r²SCAN run on V3Re2Os2Al (R-3m) finished: E_form = -0.5 eV/atom
PBE run on WS2 (Pma2) finished: E_form = -0.7 eV/atom [expt.: WS2 (C7, P63/mmc): formation enthalpy = -0.8962 eV/atom (298.15 K)]